First-principles data

[r²SCAN+rVV10] MgGaS2Cl (P-3m1, #164): computed bandgap = 2.09 eV
[r²SCAN] AlRhO3 (P63/mmc, #194): optical dielectric constant calculated with r2SCAN = 5.81